DFT results

Task: estimate the DFT-r2SCAN result for ordered Ge0.5Si0.5O2 [I-4].
Answer: hole Fröhlich mass 9.2 m0 and Frohlich mass (electron) 0.54 m0

Task: estimate the HSE06 + spin-orbit coupling result for mobile holes (h⁺) in PtP2S6 [C2].
Answer: thermoelectric power at 600 K and a carrier density of 1e+18 cm⁻³ 677 μV/K, thermoelectric power at 600 K and a carrier density of 1e+19 cm⁻³ 480 μV/K, thermoelectric power at 600 K and a carrier density of 1e+20 cm⁻³ 289 μV/K and thermoelectric power at 600 K and a carrier density of 1e+21 cm⁻³ 135 μV/K

Q: What does DFT-r2SCAN give for La2CuRhO6 [R-3] (at 300 K)?
A: The phonon frequency at 50% of cumulative κ_lat (grain size 100 nm) is 64 cm-1 and the phonon frequency at 90% of cumulative κ_lat (grain size 100 nm) is 266 cm-1.

Q: What does HSE06 + spin-orbit coupling give for mobile holes (h⁺) in BeSnAsP [Cc]?
A: The thermoelectric power at room temperature and a carrier density of 1e+18 cm⁻³ is 367 μV/K, the thermoelectric power at room temperature and a carrier density of 1e+19 cm⁻³ is 192 μV/K, the thermoelectric power at room temperature and a carrier density of 1e+20 cm⁻³ is 92 μV/K and the thermoelectric power at room temperature and a carrier density of 1e+21 cm⁻³ is 35 μV/K.

Q: What does HSE06 + spin-orbit coupling give for mobile holes (h⁺) in Ag2CdSiTeS3 [Cm]?
A: The thermoelectric power at 600 K and a carrier density of 1e+18 cm⁻³ is 659 μV/K, the thermoelectric power at 600 K and a carrier density of 1e+19 cm⁻³ is 461 μV/K, the thermoelectric power at 600 K and a carrier density of 1e+20 cm⁻³ is 267 μV/K and the thermoelectric power at 600 K and a carrier density of 1e+21 cm⁻³ is 94 μV/K.

Task: estimate the DFT-r2SCAN result for Cu3Mo2O8(OH)2 [P-1].
Answer: phonon cutoff frequency 3622 cm-1, frequency of the highest longitudinal optical (LO) mode at the Γ point 3622 cm-1, mean phonon frequency 524 cm-1, T_D derived from the average phonon frequency 1005 K, width of the largest phonon bandgap 2629 cm-1 and zero-point energy correction 97.4 meV atom⁻¹

Task: estimate the r²SCAN+rVV10 and r²SCAN result for α-potassium ditelluride (remark: signs depend on the cell's orientation).
Answer: piezoelectric matrix element d11 (strain-charge form) -1.4 pC/N

Task: estimate the r²SCAN+rVV10 result for TlCu(SeO4)(OH) [P21/m].
Answer: abs(m_spin) on Cu (SOC) 0.69 μB

Q: What does r²SCAN+U give for wurtzite manganese(II) oxide [P63mc] (at a temperature of 300 K)?
A: The force from third-order IFCs as % of that from second-order IFCs at classical thermal displacements is 24, the percentage share of four-phonon interactions in the scattering of heat-conducting phonons is 23 and the coherence contribution to lattice thermal conductivity in percent is 0.00.

Task: estimate the r²SCAN+U result for BiFePtO6 [P-31c].
Answer: vibrational free energy F_vib at T = 50 K 64 meV atom⁻¹, vibrational free energy F_vib at T = 100 K 63 meV atom⁻¹, vibrational free energy F_vib at T = 200 K 54 meV atom⁻¹, vibrational free energy F_vib at T = 298 K 37 meV atom⁻¹, vibrational free energy F_vib at T = 600 K -50 meV atom⁻¹ and vibrational free energy F_vib at T = 1000 K -220 meV atom⁻¹

Task: estimate the r²SCAN + spin-orbit coupling result for mobile electrons in Sr2(SeO4)F2 [C2/c].
Answer: thermoelectric power at room temperature and a carrier density of 1e+18 cm⁻³ -437 μV/K, thermoelectric power at room temperature and a carrier density of 1e+19 cm⁻³ -244 μV/K, thermoelectric power at room temperature and a carrier density of 1e+20 cm⁻³ -87 μV/K and thermoelectric power at room temperature and a carrier density of 1e+21 cm⁻³ -21 μV/K

Q: What does DFT-r2SCAN give for LuBi2O4Br [P4/mmm]?
A: The percentage change in lattice constant a for a volume change of 1% is 0.17 and the % change in c per 1% change in cell volume is 0.66.

Q: What does r²SCAN+U give for La2ScVO6 [P21/c]?
A: The energy above the ground-state hull is 5 meV atom⁻¹ and the ρ_calc is 6.12 g/cc.

Q: What does r²SCAN and r²SCAN+rVV10 give for Ba2SiSe5 [Cm]?
A: The ω_LO,max is 476 cm-1.

Task: estimate the r²SCAN+rVV10 result for BaCdSbF [P4/nmm] (remark: without LO-TO splitting).
Answer: highest phonon wavenumber at q = 0 (without LO–TO splitting) 235 cm-1

Q: What does DFT-r2SCAN give for YMgScS4 [Imma]?
A: The electron–LO-phonon coupling constant α_e is 1.47, the electron polaron binding energy is 66 meV, the effective mass of the electron polaron is 0.73 m0, the Fröhlich electron-phonon coupling parameter for holes is 2.02, the hole polaron binding energy is 92 meV and the effective mass of the hole polaron is 1.5 m0.